Task: estimate the HSE result for Al on the Ga site neighboring Li on the Ga site in monoclinic Ga₂O₃ (charge 0, spin 1, on the Ga site with 4 O at a mean 1.84 Å and the Ga site with 6 O at a mean 2.00 Å, about C1 symmetry, nucleus: O with 1 Ga at 1.90 Å, 1 Al at 1.94 Å and 1 Li at 1.98 Å, 3.06 Å from the atom with the most spin).
Answer: isotropic ¹⁷O hyperfine coupling a -29.1 MHz, axial ¹⁷O hyperfine coupling b (A∥ = a + 2b) -62.5 MHz, quadrupole coupling eQVzz/h of ¹⁷O -12.6 MHz, field-gradient asymmetry η 0.52, net spin on the atom (in its Voronoi cell) 0.815 electrons and net s spin on the atom (in its PAW sphere) 0.013 electrons

Q: What does HSE give for N on the O site neighboring Sr on the La site in hexagonal La₂O₃ (#164) (charge +3, spin 1/2, on the O site with 4 La at a mean 2.39 Å, about C1 symmetry, nucleus: O with 3 La at 2.36 to 2.40 Å and 1 Sr at 2.42 Å, 3.18 Å from the atom with the most spin)?
A: The isotropic ¹⁷O hyperfine coupling a is -1.25 MHz, the axial ¹⁷O hyperfine coupling b (A∥ = a + 2b) is -1.05 MHz, the quadrupole coupling eQVzz/h of ¹⁷O is 0.67 MHz, the field-gradient asymmetry η is 0.59, the net spin on the atom (in its Voronoi cell) is 0.005 electrons and the net p spin on the atom (in its PAW sphere) is 0.004 electrons.